DFT results

r²SCAN predicts that NiLaAs2 (I-4m2, No. 119) has a computed energy gap of 0.00 eV.

HSE06 gives Na2W2O7 (Cmc21) a computed energy gap of 3.59 eV.

HSE06 predicts that Ga2CuAgTe2Se2 (C2, No. 5) has a computed energy gap of 1.19 eV.

HSEsol gives BiSbTe (P3m1, No. 156) a computed energy gap of 0.00 eV.

HSE06 predicts that Sr2Ga2O5 (Pbca) has a computed energy gap of 4.82 eV.

HSE06 gives Cd3CaO4 (Cmmm, No. 65) a computed energy gap of 1.59 eV.

HSE06 gives Gd2TeO6 (P212121, No. 19) a computed energy gap of 5.23 eV.

HSE06+D3 predicts that KC4H4O5N2SF·H2O (P-1, No. 2) has a computed energy gap of 5.80 eV.

HSE06 predicts that lanthanum dititanate (Cmc21, No. 36) has a computed energy gap of 4.45 eV. Experimentally, La2Ti2O7 (monoclinic perovskite, P21) has a band gap of 3.8 eV.

r²SCAN predicts that InMg3 (P63/mmc, No. 194) has a computed energy gap of 0.00 eV. As measured, InMg3 (AuCu3 type, Pm-3m) has a band gap of 0 eV (a metal, no gap).

HSE06 predicts that rock-salt barium monoselenide (Fm-3m, No. 225) has a computed energy gap of 2.81 eV. In the lab, BaSe (Fm-3m) shows a band gap of 3.7 eV.

HSE06 predicts that BaH4Se3 (Pmc21, No. 26) has a computed energy gap of 4.00 eV.

HSE06 predicts that potassium tetrahydroaluminate (P4/mmm, No. 123) has a computed energy gap of 3.58 eV.

GW (G0W0 from HSE06) predicts that Rb2AgVSe4 (Fddd) has a computed energy gap of 2.44 eV.

HSE06 predicts that Al2CaAs2O7 (R32, No. 155) has a computed energy gap of 5.54 eV.

r²SCAN+rVV10 gives HfAu3Te4 (P-43m, No. 215) a computed energy gap of 0.00 eV.

HSE06 predicts that In2ZnSiN4 (I-42m, No. 121) has a computed energy gap of 2.12 eV.

HSE06 gives KBBr3 (P21/c, No. 14) a computed energy gap of 5.61 eV.

HSE06 gives elemental sulfur (R-3, No. 148) a computed energy gap of 2.93 eV. When S (orthorhombic, Fddd) is measured, the band gap is 2.6 eV.

G0W0 with spin-orbit coupling predicts that BaCaBiSbO6 (P222) has a computed energy gap of 3.31 eV.

HSE06 gives CaLi2I4 (Cmmm, No. 65) a computed energy gap of 4.83 eV.

HSE06 predicts that Ra2GeS4 (Pnma, No. 62) has a computed energy gap of 3.53 eV.

HSE06 gives strontium selenite (P21/m, No. 11) a computed energy gap of 5.15 eV.

HSE06 predicts that monocalcium gallate (C2, No. 5) has a computed energy gap of 4.56 eV.